DFT results

DFT (LDA) predicts that Ga replacing Si (Ga(Si)) in wurtz-stannite Cu₂MnSe₄Si (substituted fraction x = 1/4) (remark: doubtful: it includes the strain energy of another functional's geometry) has a substitution energy of -0.4 eV. DFT-PBEsol gives a neutral Ga vacancy (Vac(Ga)) in CoGaIrV (F-43m, no. 216) (supercell size: 32 atoms) a density of states within about 0.4 eV of the Fermi level of 0.710 states/eV per atom, a spin polarisation near the Fermi level of 55.93 %, a net spin moment of the cell of 12.97 μB and a largest spin moment on one atom of 1.204 μB. MACE-MPA-0 (machine-learned potential) gives Co₂Cu₂In₃Sb₃ (P3m1, no. 156) a lowest optical phonon at the zone centre (negative if imaginary) of 41.45 cm⁻¹. DD-RSH-CAM gives Cl₃InK (R3, no. 146) a computed widest gap near the Fermi level of 4.548 eV and a computed gap between filled and empty levels of 4.548 eV.